Al2In2SnO8 in C2/m
functional: LDA
remark: doubtful: it includes the strain energy of another functional's geometry
energy of mixing from In4SnO8 and Al4SnO8 in the C2/m structure: -20.59 meV/atom